amorphous-phase InGaZnO4, O atom (bonded to 1 In, 1 Ga and 2 Zn; 3.35 Å from the defect) at an O vacancy (charge +2; the missing O was bonded to 1 Ga and 2 Zn; nearest metals Zn at 2.2 Å, Ga at 2.5 Å, Zn at 2.8 Å, Ga at 3.1 Å and Ga at 3.5 Å) by r²SCAN (remark: such values missed their lab check; a learned potential made the glass) -> ¹⁷O quadrupole coupling C_Q (eQV_zz/h) 4.67 MHz, quadrupole asymmetry parameter η 0.35
amorphous In-Ga-Zn oxide (In:Ga:Zn = 10:1:1), O atom (bonded to 4 In; 3.25 Å from the defect) at an O vacancy (charge 0; the missing O was bonded to 3 In; nearest metals In at 1.9 Å, In at 2.0 Å, In at 2.3 Å, In at 3.5 Å and In at 3.8 Å) by HSE06 on r2SCAN geometries (remark: such values missed their lab check; a learned potential made the glass; it may ionize in a larger cell) -> ¹⁷O quadrupole coupling C_Q (eQV_zz/h) 3.20 MHz
amorphous mixed oxide of indium, gallium and zinc in the atomic proportions 1:3:2, O atom (bonded to 1 In, 1 Ga and 1 Zn at 1.83 to 2.07 Å), quenched structure 5, no defects by HSE06 on r2SCAN geometries (remark: such values missed their lab check; a learned potential made the glass) -> ¹⁷O quadrupole coupling C_Q (eQV_zz/h) 5.43 MHz